Calculated properties

PBEsol+D3(BJ) predicts that BaHOI [P6₃mc, No. 186] (remark: doubtful: it includes the strain energy of another functional's geometry) has a formation energy of -2.05 eV per atom.
evGW0@r2SCAN predicts that C₄H₄Br₂ [P1̄, No. 2] (in the C₄H₄I₂ lattice) has a calculated smallest direct gap of 6.259 eV.